| Compound | Symmetry | System | Method | Calculated E_gap [eV] | expt. |
|---|---|---|---|---|---|
| c-Si | - | (001) slab, 9.5 Å film with H-terminated surfaces | DFT-HSE06 | 1.98 | bulk Si (cubic, Fd-3m): band gap 1.12 eV (298 K) |
| WMoS₂Te₂ | Cm | - | DFT (LDA) | 0.83 | - |
| SiS₂ | P2₁/c | nanosheet, 3-layer stack | PBE+D3(BJ) | 3.09 | - |
| W₂MoS₃Se₃ | Cm | nanosheet, 2-layer stack | HSE06@PBE | 1.72 | - |